BeS₂Se₂Zn₃ [Pm, #6] by HSE06 hybrid DFT -> mean distance from the Be site to its 4 nearest neighbours 2.222 Å
Be2Cd2Se3Te [Pm] by r2SCAN meta-GGA -> mean distance from the Be site to its 4 nearest neighbours 2.387 Å
BeCdSeTe₂Zn [C2, #5] by r2SCAN meta-GGA -> mean distance from the Be site to its 4 nearest neighbours 2.456 Å
As₄Ba₃Be₂ [C2/m, #12] by r2SCAN meta-GGA -> mean distance from the Be site to its 4 nearest neighbours 2.441 Å